Simulation summary

r²SCAN+rVV10 run on amorphous SiO2 with 4.1 OH per nm², band of the symmetric C-H stretch of CH2 bonded to C and Si (one mode per cell) at the reacting site before the step O-H* + O-Si(nPr)Cl2* → (O)2Si(nPr)Cl* + HCl (earlier: Si(nPr)Cl3 binds at O-H and loses Cl as HCl), 1.5 nm² cell (remark: one small patch, and a learned potential made the glass) finished: avg. bond length (stretching bonds) = 1.099 angstrom, axial component of the bond's Cartesian interatomic force constant = 28.8 eV/Å²